DFT results

* niobium cobalt nickel silicide (Nb3Co2NiSi3) [Pnma], (111) facet: r2SCAN work function 4.30 eV
* magnesium phosphide (MgP2) [P4_12_12]: r2SCAN electronic permittivity by r2SCAN 6.88
* Ti-Pt-Sn compound TiPt6Sn [P4/mmm]: RPBE adsorption energy of H by RPBE -0.54 eV, adsorption energy of CO by RPBE -1.41 eV, adsorption energy of H less that of CO by RPBE 0.86 eV
* PrCo2Ge2 [I4/mmm]: r2SCAN bulk modulus 111 GPa